Simulation summary

Formula	System	Functional	Remark	Result
F/Rh(100) with 13.9 F atoms nm⁻² adsorbed on the originally clean surface	reaction 1/2 F2(g) → F(surface), periodic surface cell, 1.15 nm² in area	r²SCAN+rVV10	this method missed its lab check; its electronic state is in doubt	mean reaction energy (from zero up to this coverage) -2.79 eV; mean reaction energy (from 10.5 per nm² up to this coverage) -2.34 eV
diamond(100)-(2×1), with one H on each dimer atom, after adsorbing 1.0 O per nm²	reaction H2O(g) → O(surface) + H2(g), periodic surface cell, 1.01 nm² in area	HSE06//r²SCAN+rVV10	r2SCAN+rVV10 missed its lab check on metals; a rebuilt layer, which a real surface needn't reach	mean reaction energy (from zero up to this coverage) 1.04 eV
ZrN(100) + 2.4 Br/nm² (adsorbed on the bare surface)	reaction 1/2 Br2(g) → Br(surface), periodic surface cell, 0.84 nm² in area	RPBE//r²SCAN+rVV10	not checked against measurements	mean reaction energy (from zero up to this coverage) -2.46 eV; mean reaction energy (from 1.2 per nm² up to this coverage) -2.32 eV
fluorinated monoclinic ZrO2(001) with a bridging F coverage of 7.5 per nm², in which 0.9 O per nm² have been replaced by 2 F each	reaction O(surface) + 2 HF(g) → 2 F(surface) + H2O(g), periodic surface cell, 1.07 nm² in area	RPBE//r²SCAN+rVV10	not checked against measurements; a rebuilt layer, which a real surface needn't reach	mean reaction energy (from zero up to this coverage) -1.27 eV
chlorine-modified α-Al2O3(1-102) (1.6 O/nm² of the bare surface replaced, each by 2 Cl)	reaction O(surface) + 2 HCl(g) → 2 Cl(surface) + H2O(g), periodic surface cell, 1.22 nm² in area	r²SCAN+rVV10	not checked against measurements; a rebuilt layer, which a real surface needn't reach	mean reaction energy (from zero up to this coverage) -1.27 eV; mean reaction energy (from 0.8 per nm² up to this coverage) -1.41 eV
Ge(100)-p(2×2) + 3.1 S/nm², adsorbed on the bare buckled-dimer surface	reaction 1/2 S2(g) → S(surface), periodic surface cell, 1.28 nm² in area	rev-vdW-DF2//r²SCAN+rVV10	r2SCAN+rVV10 missed its lab check on metals; a rebuilt layer, which a real surface needn't reach	mean reaction energy (from zero up to this coverage) -1.65 eV; mean reaction energy (from 1.6 per nm² up to this coverage) -1.57 eV
Si(100)-p(2×2) + 6.8 S/nm², adsorbed on the bare buckled-dimer surface	reaction S(g) → S(surface), periodic surface cell, 1.18 nm² in area	RPBE//r²SCAN+rVV10	r2SCAN+rVV10 missed its lab check on metals; a rebuilt layer, which a real surface needn't reach	mean reaction energy (from zero up to this coverage) -4.34 eV
Cl/Ru(10-10) with 13.1 Cl atoms nm⁻² adsorbed on the originally clean surface	reaction 1/2 Cl2(g) → Cl(surface), periodic surface cell, 0.92 nm² in area	RPBE//r²SCAN+rVV10	r2SCAN+rVV10 missed its lab check; a rebuilt layer, which a real surface needn't reach; r2SCAN+rVV10's magnetism here may be an artefact	mean reaction energy (from zero up to this coverage) -1.27 eV; mean reaction energy (from 8.7 per nm² up to this coverage) -0.25 eV